- Cr-Fe-Ru compound CrFe₃Ru₄ (P4/mmm): r2SCAN meta-GGA atomic volume 13 Å³/atom